First-principles data

Task: estimate the ωB97M-V/SMD//B3LYP-D4 result for the wet-etch reaction in which H3PO4 in water breaks the Si-Si bond of silicon modeled as a Si(OH)3-SiH3 cluster (1 M etchant, 3 more waters treated explicitly, associative channel) (remark: this method missed its lab check).
Answer: electronic energy of the adduct intermediate relative to the separated reactants -19.0 kJ mol⁻¹

Q: What does ωB97M-V/SMD//B3LYP-D4 give for the attack of F⁻(aq) that cleaves the Ga–O linkage in Ga(OH)2(H2O)–OSi(OH)3 (a molecular model of gallium silicate) (3 added explicit waters, c(etchant) = 1 mol/L, via initial addition of the new group to the metal) (remark: this method missed its lab check; includes the metal's uptake of water; the metal may hold too few waters; forms with a further bridge, which can be much lower, were left out)?
A: The E_el(intermediate) − E_el(separated reactants) with the bond intact and a new non-H2O ligand on the metal is -117.1 kJ mol⁻¹ and the ΔE‡_elec (separated reactants → TS2, Ga–O bond rupture, 2 × H transfer) is -47.6 kJ mol⁻¹.